First-principles data

| compound | system | theory | remark | ⁶⁹Ga isotropic hyperfine coupling [MHz] | dipolar hyperfine coupling T(⁶⁹Ga) (A∥ = A_iso + 2T) [MHz] |
|---|---|---|---|---|---|
| gallium nitride (GaN) | Ti_i center, charge +1, spin 3/2, about C3v symmetry, nucleus: Ga with 4 N at 1.84 to 2.05 Å and 1 Ti at 2.34 Å, 2.34 Å from the atom with the most spin, mean of 3 alike | DD-PBE0 on HSE06 geometries | the ground state is unsure; the isotropic part lacks core polarization | 58.6 | 6.43 |